DFT results

Sc4CO2N (I4/mmm) was studied in r²SCAN, where its EFG V<sub>zz</sub> (N) equals 0.75 ×10²¹ V/m², its EFG asymmetry (N) equals 0.00, its N NQCC (absolute value) equals 0.371 MHz and its maximum nitrogen nuclear quadrupole resonance (NQR) frequency equals 0.278 MHz.

YAg5Zn7 (Imm2) was studied in r²SCAN, where its bandwidth of hyperbolic dispersion equals 0.00 eV and its average interband contribution to Im(ε) in the 800–2500 nm range equals 62.